Computed values

Crystal & Symmetry & Theory & Mean bond length between the Ni site and its 12 nearest neighbours [Å] \\
\hline
monoclinic MnNi2 & Cm & DFT-r2SCAN & 2.524 \\
monoclinic Ag4NiIn3 & P2/m & DFT-PBEsol & 2.873 \\
Ni3AgCu4 & P2/m & DFT-PBEsol & 2.546 \\
monoclinic NiAg3Cu4 & P2/m & DFT-PBEsol & 2.676 \\